Computed values

compound & space group & system & functional & remark & result \\
\hline
InAlAsSb & R3m & - & DFT (LDA) & - & D(E) averaged from about 0.2 eV below to about 0.2 eV above E$_{F}$ 0.450 states/eV per atom; average v$_{F}$ 8.049 10⁵ m/s \\
tetragonal Mg$_{2}$SnSiN$_{4}$(100) slab & I-4 & film 11.8 angstroms in thickness & DFT-PBEsol & - & ionization energy 5.26 eV \\
tetragonal Ti$_{2}$HfCN$_{2}$ & I4/mmm & boron replacing carbon, sublattice concentration 1/5 & vdW-DF-cx & doubtful: it includes the strain energy of another functional's geometry & substitutional energy 1.15 eV \\
CoPd & P-6m2 & (11-20) surface, 8.0 Å film & DFT-PBEsol & - & D(E) averaged from about 0.2 eV below to about 0.2 eV above E$_{F}$ 1.223 states/eV per atom; electron spin polarization in an energy window around E$_{F}$ -75.18 %; highest spin moment of any atom 2.017 μB \\
orthorhombic Sn$_{3}$SiO$_{8}$ & Cmmm & neutral missing tin atom (site 2 of 2), vs. pure elements, 24 atoms/cell & DFT-PBEsol & doubtful: it includes the strain energy of another functional's geometry & formation energy E$_{f}$ 10.26 eV \\
monoclinic Na$_{5}$InSe$_{2}$S$_{2}$ & P2$_{1}$ & - & DFT-PBEsol & - & mass density 3.065 g cm⁻³; mean NN distance 2.662 angstrom; unit cell dimension a 6.813 angstrom; b-axis length 9.101 angstrom; length of lattice vector c 7.897 angstrom; conventional unit-cell parameter β 90.12 ° \\
hexagonal TiSiC$_{2}$ & P6$_{3}$mc & neutral carbon self-interstitial, vs. pure elements, 32 atoms/cell & DFT-PBEsol & doubtful: it includes the strain energy of another functional's geometry & formation energy E$_{f}$ 1.50 eV \\
tetragonal PbTiO$_{3}$ & - & - & DFT-PBEsol & - & theoretical widest gap in the density of states around E$_{F}$ 1.812 eV; theoretical occupied-unoccupied gap 1.812 eV \\
trigonal In$_{3}$PAsSb(11-20) slab & P3m1 & film 4.3 angstroms in thickness & MS2 & doubtful: it includes the strain energy of another functional's geometry & surface energy 0.42 J m-2 \\
tetragonal copper tin arsenide CuSnAs$_{2}$(110) slab & I-42d & film 8.2 angstroms in thickness & MACE-MPA-0 (machine-learned potential) & - & surface energy 0.55 J m-2 \\
trigonal zirconium tungsten carbide ZrWC & P3m1 & manganese replacing zirconium, sublattice concentration 1/9 & DFT-PBEsol & - & D(E) averaged from about 0.4 eV below to about 0.4 eV above E$_{F}$ 0.528 states/eV per atom; electron spin polarization in an energy window around E$_{F}$ 0.57 %; cell spin magnetic moment 2.025 μB; highest spin moment of any atom 2.533 μB \\
monoclinic Ge$_{5}$STe$_{4}$ & Cm & neutral missing tellurium atom (site 3 of 4), vs. pure elements, 30 atoms/cell & DFT-PBE & - & formation energy E$_{f}$ 2.27 eV \\
SnGeO$_{4}$ & - & slab cut parallel to the (100) plane, ~10 Å thick ({110} of the parent tetragonal lattice) & DFT-PBEsol & - & conduction band minimum below the vacuum level 7.12 eV \\
orthorhombic hafnium tungsten oxide HfWO$_{4}$(010) slab & Cmmm & film 6.9 angstroms in thickness & DFT-r2SCAN & doubtful: it includes the strain energy of another functional's geometry & surface energy 1.05 J m-2 \\
rhombohedral Sn$_{2}$SbCl(11-20) slab & R-3m & film 9.0 angstroms in thickness & WC & - & ionization energy 4.08 eV \\
orthorhombic tungsten molybdenum nitride WMoN$_{2}$(110) slab & Pmm2 & film 7.0 angstroms in thickness & DFT (LDA) & doubtful: it includes the strain energy of another functional's geometry & surface energy 2.39 J m-2 \\
tetragonal tin lead sulfide SnPbS$_{2}$(110) slab & P4/mmm & film 11.7 angstroms in thickness & DFT-r2SCAN & doubtful: it includes the strain energy of another functional's geometry & surface energy 0.07 J m-2 \\
trigonal Cu-Bi compound Cu$_{3}$Bi$_{2}$ & P-3m1 & 2D form, 2 monolayers & PBE+D3 & - & workfunction 4.08 eV \\
orthorhombic tungsten molybdenum silicide W$_{2}$MoSi$_{6}$ & Fmmm & neutral silicon on the tungsten site, vs. pure elements, 27 atoms/cell & PET-MAD-S 1.6 (machine-learned potential) & - & formation energy E$_{f}$ 4.63 eV \\
orthorhombic K$_{2}$PdBr$_{3}$Cl & Amm2 & - & DFT-PBEsol & - & average Cl nearest-neighbor distance 2.311 angstrom \\
monoclinic tin platinum sulfide SnPtS$_{4}$ & C2/m & 2D form, 4 monolayers & DFT (LDA) & - & ionization energy 6.13 eV \\
rhombohedral Al$_{2}$NP & R3m & - & DFT-PBE & without LO-TO splitting & highest phonon wavenumber at q = 0 (without LO–TO splitting) 632 cm⁻¹ \\
Si3GeO8 & P3m1 & - & SevenNet-0 (machine-learned potential) & doubtful: the cell and its end members may not have kept one structure & mixing energy relative to SiO$_{2}$ and GeO$_{2}$ in the P63/mmc structure 9.253 meV atom⁻¹ \\
tetragonal hafnium zirconium oxide HfZrO$_{4}$ & I4$_{1}$/a & neutral missing oxygen atom, vs. pure elements, 24 atoms/cell & WC & doubtful: it includes the strain energy of another functional's geometry & formation energy E$_{f}$ 6.06 eV \\
orthorhombic Si$_{2}$CGe(110) slab & Pmn2$_{1}$ & film 12.7 angstroms in thickness & vdW-DF-C09 & - & ionization energy 4.68 eV \\
tetragonal Zn$_{5}$S$_{2}$Se$_{3}$(100) slab & I-4m2 & film 8.0 angstroms in thickness & PET-OMAD-S (machine-learned potential) & - & surface energy 0.42 J m-2 \\
monoclinic MoSeTe & Cm & 2D form, 2 monolayers & rev-vdW-DF2 & - & mean NN distance 2.606 angstrom; vertical height h between the lowest and highest atoms 10.35 angstrom; average interlayer spacing 6.721 angstrom \\
rhombohedral scandium indium oxide ScInO$_{3}$ & R-3 & - & DFT-PBE & - & ΔH$_{f}$ -2.49 eV/atom \\
NiAs-type CrTe & P63/mmc & (11-20) surface, 4.0 Å film & DFT-PBE & - & net magnetic moment μ 2.00 μ_B/atom \\
NbSnPtSe$_{4}$S$_{2}$ & - & 2D form & DFT (LDA) & doubtful & D(E) averaged from about 0.4 eV below to about 0.4 eV above E$_{F}$ 0.388 states/eV per atom \\
TiSnS4 & C2/m & Ga substituting for Ti, 25% Ga & DFT (LDA) & doubtful & D(E) averaged from about 0.4 eV below to about 0.4 eV above E$_{F}$ 0.305 states/eV per atom \\
Ta2O5 & Cmmm & (010) surface, 19.5 Å film & DFT-PBE & - & ionization energy 5.56 eV \\